Calculated properties

Ag2PdO2 (Immm)
functional: r²SCAN
slope of E_g versus pressure: 20.1 meV/GPa
theoretical band gap volume deformation potential: -2.01 eV
theoretical slope of the minimum direct gap vs. ln(V/V_0): -1.62 eV
incompressibility K: 99.8 GPa

cubic perovskite O₃SrTa
functional: r²SCAN
plasma frequency: 5.04 eV
v_F,rms: 7.54 ×10⁵ m/s
bulk resistivity × electron mean free path: 14.6 ×10⁻¹⁶ Ω m²